* Ni<sub>3</sub>Co<sub>4</sub>Ga in P4/mmm: r2SCAN magnetic moment 1.12 Bohr magnetons per atom
* Ti<sub>2</sub>In<sub>3</sub> in Fdd2: AM05 (remark: doubtful: it includes the strain energy of another functional's geometry) ΔH<sub>f</sub> -0.11 eV/atom
* SnSiO<sub>4</sub> in P312, ordered P312 structure with 88% unlike-atom pairs: HSE06+BSE exciton binding energy (lowest direct state) 1.782 eV, lowest dipole-allowed exciton energy 3.559 eV, index of refraction at 589 nm (excitons included) 1.607
* Hf<sub>3</sub>ZrC<sub>2</sub> in C2/m: vdW-DF N(E) within ~0.4 eV of E<sub>F</sub> 0.551 states/eV per atom
* Hf<sub>3</sub>TiS<sub>8</sub>, atomically thin sheet, biaxially strained in plane by -3%: PBEsol CBM depth below vacuum 5.61 eV
* Fe<sub>2</sub>P<sub>2</sub>O<sub>7</sub> in C2/m, +1% [010] uniaxial strain: r2SCAN (remark: doubtful: this method may have relaxed the cell to another structure than the given one) theoretical E<sub>g</sub> 0.19 eV
* Pb3ZrTi2O9 in Pm, +1.6% uniaxial strain along [001]: PBEsol mean atomic volume 13.3 Å³/atom
* MoS<sub>2</sub> in P-6m2, (0001)-plane biaxial strain: +1.5%: TASK theoretical direct band gap 1.770 eV
* C14H14N4O6 in P-1, at 3 GPa: PET-OMat-S+D3(BJ) (machine-learned potential) (remark: without LO-TO splitting) highest-frequency Γ mode without LO–TO splitting 3357 cm^-1
* Au<sub>2</sub>InSb in P4/mmm: optB88-vdW (remark: without LO-TO splitting) highest-frequency Γ mode without LO–TO splitting 137 cm^-1
* CdScPS in R3m, at the lattice parameters of CdInPS: LDA theoretical E<sub>g</sub> 1.69 eV
* Mo<sub>4</sub>SSe<sub>3</sub>Te<sub>4</sub> in Cm, +1.2% shear deformation between [010] and [100]: HSE06@PBE theoretical E<sub>g</sub> 1.00 eV
* CuPtO<sub>3</sub> in R-3: MACE-MPA-0 (machine-learned potential) bulk modulus B<sub>0</sub> 97 GPa
* BaBi<sub>2</sub>HfO<sub>6</sub> in R3, +2.25% shear deformation between [0001] and [1-100]: PBEsol theoretical direct band gap 2.961 eV
* gamma-TiAl in P4/mmm: LDA mean atomic volume 15.3 Å³/atom
* Ba<sub>2</sub>ZnSeO<sub>6</sub> in Fm-3m: r2SCAN ΔH<sub>f</sub> -1.98 eV/atom
* W<sub>2</sub>Ir<sub>3</sub>Co<sub>3</sub> in Pm: PBEsol+DMFT maximum PM-phase persistent d-shell moment 0.421 μB, largest instantaneous d-shell magnetic moment 1.513 μB, effective mass enhancement 1.428
* Zr<sub>2</sub>Pt<sub>2</sub>Se<sub>5</sub>Te<sub>3</sub> in P3m1, (0001)-plane biaxial strain: +1.2%: r2SCAN+D3(BJ) N(E) within ~0.4 eV of E<sub>F</sub> 0.294 states/eV per atom, strain-induced change in total energy 2.998 meV/atom, mean in-plane stress σ<sub>∥</sub> (positive = tensile) 1.650 GPa
* CdAlAsTe in R3m: PBEsol wavenumber of the lowest-lying optical phonon at the Brillouin zone centre (negative if imaginary) 40.03 cm^-1
* Y<sub>2</sub>Bi<sub>4</sub>O<sub>9</sub> in C2/m: HSE06 theoretical E<sub>g</sub> 1.98 eV
* Ni<sub>3</sub>AgCuGa<sub>3</sub> in Pmm2, under 12 GPa: PBEsol mean atomic volume 12.1 Å³/atom
* Rb5AgO2S in P4/mmm: MACE-MPA-0 (machine-learned potential) bulk modulus B<sub>0</sub> 24 GPa
* BeZnTe<sub>2</sub> in Pm, ordered Pm structure with 58% unlike-atom pairs: r2SCAN harmonic mean of the directional hole effective masses 0.339 m_0, energy relative to the Pna21 ordering 9.353 meV/atom
* IrCo<sub>2</sub>PdGa<sub>4</sub> in R-3m: MACE-MPA-0 (machine-learned potential) bulk modulus B<sub>0</sub> 174 GPa